{"formula": "Sn2Hf3S8(31-1)", "sg": "C2/m", "case": "S termination above S and Hf", "xc": "r2SCAN meta-GGA", "outward displacement of the outermost S atoms relative to the slab centre [Å]": -0.10}
{"formula": "ZnCu2SiTe2Se2(100)", "sg": "C2", "case": "a half layer of Cu termination above Te", "xc": "r2SCAN meta-GGA", "outward displacement of the outermost Cu atoms relative to the slab centre [Å]": -1.15}
{"formula": "Cu2Te2O5Cl2", "sg": "P-4", "case": "(100) surface, ending in half a plane of O over Cl", "xc": "r2SCAN meta-GGA", "outward displacement of the outermost O atoms relative to the slab centre [Å]": 0.05}
{"formula": "Hf2Sr3O7(110)", "sg": "Ccce", "case": "O (out of SrO2) termination above SrO (out of SrO2) and HfO", "xc": "r2SCAN meta-GGA", "outward displacement of the outermost O atoms relative to the slab centre [Å]": -0.17}
{"formula": "GdLiCl4(112)", "sg": "I41/a", "case": "Cl termination above 2 Cl", "xc": "r2SCAN meta-GGA", "outward displacement of the outermost Cl atoms relative to the slab centre [Å]": 0.00}
{"formula": "Cr4Zr2Si5(101)", "sg": "Ibam", "case": "Si termination above Zr and Si", "xc": "r2SCAN meta-GGA", "outward displacement of the outermost Si atoms relative to the slab centre [Å]": -0.20}
{"formula": "Ga2ZnMg8(001)", "sg": "C2/m", "case": "Mg termination above Ga", "xc": "r2SCAN meta-GGA", "outward displacement of the outermost Mg atoms relative to the slab centre [Å]": -0.56}
{"formula": "bonshtedtite (sodium iron carbonate phosphate)", "case": "(010) face, a half layer of Na termination above O", "xc": "r2SCAN+U", "outward displacement of the outermost Na atoms relative to the slab centre [Å]": -0.11}
{"formula": "TlCu2S2", "sg": "I4/mmm", "case": "(001) surface, ending in half a plane of Tl over S", "xc": "r2SCAN meta-GGA", "outward displacement of the outermost Tl atoms relative to the slab centre [Å]": -0.46}
{"formula": "MnMgBaF7(010)", "sg": "P21/c", "case": "F termination above F (out of 3 F), 2 F (out of 3 F) and Mg", "xc": "r2SCAN+U", "outward displacement of the outermost F atoms relative to the slab centre [Å]": -1.41}
{"formula": "AlB2-type titanium diboride(10-11)", "sg": "P6/mmm", "case": "B termination above Ti", "xc": "r2SCAN meta-GGA", "outward displacement of the outermost B atoms relative to the slab centre [Å]": -0.09}
{"formula": "ThNaKF6(10-10)", "sg": "P-3", "case": "F termination above a half layer of Na and F", "xc": "r2SCAN meta-GGA", "outward displacement of the outermost F atoms relative to the slab centre [Å]": -0.26}
{"formula": "SnSiS3", "sg": "P21/c", "case": "(100) surface, ending in half a plane of S over Si", "xc": "r2SCAN+rVV10", "outward displacement of the outermost S atoms relative to the slab centre [Å]": 0.06}
{"formula": "Mo2DyCsO8(101)", "sg": "P2/c", "case": "O termination above O and 2 O", "xc": "r2SCAN meta-GGA", "outward displacement of the outermost O atoms relative to the slab centre [Å]": 0.41}
{"formula": "InSc3O(111)", "sg": "Pm-3m", "case": "a half layer of O termination above Sc3In", "xc": "r2SCAN meta-GGA", "outward displacement of the outermost O atoms relative to the slab centre [Å]": -0.39}
{"formula": "La6SiP2Se3(11-2)", "sg": "C2/m", "case": "La6SiP2Se3 termination above La6SiP2Se3", "xc": "r2SCAN+rVV10", "outward displacement of the outermost P atoms relative to the slab centre [Å]": -0.04, "outward displacement of the outermost Se atoms relative to the slab centre [Å]": 0.08, "outward displacement of the outermost Si atoms relative to the slab centre [Å]": 0.04}
{"formula": "TiMgN2(10-14)", "sg": "R-3m", "case": "TiMgN2 termination above TiMgN2", "xc": "r2SCAN meta-GGA", "outward displacement of the outermost N atoms relative to the slab centre [Å]": -0.01, "outward displacement of the outermost Mg atoms relative to the slab centre [Å]": 0.04, "outward displacement of the outermost Ti atoms relative to the slab centre [Å]": -0.13}
{"formula": "CuHfGe(001)", "sg": "Pnma", "case": "Cu termination above Ge", "xc": "r2SCAN meta-GGA", "outward displacement of the outermost Cu atoms relative to the slab centre [Å]": -0.06}
{"formula": "InTeS(010)", "sg": "P21/c", "case": "a half layer of S termination above InTe", "xc": "r2SCAN+rVV10", "outward displacement of the outermost S atoms relative to the slab centre [Å]": -0.30}
{"formula": "CaSc4Pd5", "sg": "P4/mmm", "case": "(101) surface, ending in Sc over Pd", "xc": "r2SCAN meta-GGA", "outward displacement of the outermost Sc atoms relative to the slab centre [Å]": -0.22}
{"formula": "SnNi3(10-11)", "sg": "P63/mmc", "case": "2 Ni termination above NiSn", "xc": "r2SCAN meta-GGA", "outward displacement of the outermost Ni atoms relative to the slab centre [Å]": -0.23}
{"formula": "Rh2CeP2(112)", "sg": "P4/nmm", "case": "Rh termination above P", "xc": "r2SCAN meta-GGA", "outward displacement of the outermost Rh atoms relative to the slab centre [Å]": -0.65}
{"formula": "Al5C3N(10-10)", "sg": "P63mc", "case": "Al3CN termination above Al4C4", "xc": "r2SCAN meta-GGA", "outward displacement of the outermost C atoms relative to the slab centre [Å]": 0.10, "outward displacement of the outermost N atoms relative to the slab centre [Å]": -0.37}
{"formula": "PbZrO3", "sg": "Pbam", "case": "(011) surface, ending in O over O and O", "xc": "r2SCAN meta-GGA", "outward displacement of the outermost O atoms relative to the slab centre [Å]": 0.14}